Computed values

wurtzite AlN (P63mc), Mg on Al's site next to Sc on Al's site, charge 0, spin 1/2, about Cs symmetry, nucleus: N with 3 Al at 1.90 to 1.91 Å and 1 Mg at 2.21 Å, with the most spin / r2SCAN on HSE06 geometries / e²Qq/h (¹⁴N): 4.11 MHz / local spin population from Voronoi analysis: 0.538 electrons